Computed values

We ran r²SCAN on the (100) surface of CeIr2Ge2 (P4/nmm) (8.4 Å film) and found that its density of states within about 0.2 eV of the Fermi level is 1.002 states/eV per atom, its spin polarisation near the Fermi level is 19.11 % and its largest spin moment on one atom is 0.744 μB. When the (11-20) Cr₄GeC₂As surface (P-6m2, No. 187) (7.3 Å slab) is calculated with TM, the density of states within about 0.2 eV of the Fermi level is 0.754 states/eV per atom, the spin polarisation near the Fermi level is 20.33 % and the largest spin moment on one atom is 2.029 μB.